Simulation summary

When K2Pt2Ge in C2/c is calculated with r²SCAN, the formation energy from the elements is -0.39 eV/atom.
When Ta₄ReC₄ in I4/m is calculated with r²SCAN, the formation energy from the elements is -0.54 eV/atom.
We ran r2SCAN+rVV10 on Tl4PdI6 in P4/mnc and found that its formation energy from the elements is -0.55 eV/atom.
When Pt₃Sn₂S₂ in R-3m is calculated with r²SCAN, the formation energy from the elements is -0.38 eV/atom.